Calculated properties

GaBAsSb (R3m) by SCAN → hole mass (harmonic mean over directions) 0.151 m_e